Calculations on Zr$_2$N$_2$O [P1] (-4.5% [001] uniaxial strain, lateral dimensions fixed) with PBE (remark: doubtful) yield a m$_h$* (harmonic average over directions) of 0.946 m₀.
With PBE, we obtain for CdZn$_5$O$_6$ (cadmium zinc oxide) [Cm] a m$_h$* (harmonic average over directions) of 0.310 m₀.
With r2SCAN, we obtain for Y$_2$Al$_3$BN$_6$ [Cm] a m$_h$* (harmonic average over directions) of 1.081 m₀.
Calculations on Ga2AlAs2Sb [Cm] with PBEsol yield a m$_h$* (harmonic average over directions) of 0.067 m₀.